Computed values

[DFT-r2SCAN] K3RbPd2O4 (space group Cm): static εr = 9.0
[rMS-RPBEl] tetragonal HfPd6Cd (space group P4/mmm): atomic volume = 15.8 A^3/atom